GGA-PBEsol run on Al3InP3As (C2, monoclinic), neutral vacant Al site (next to 1 As and 3 P), 48-atom supercell, referenced to the pure elements finished: energy of formation = 3.20 eV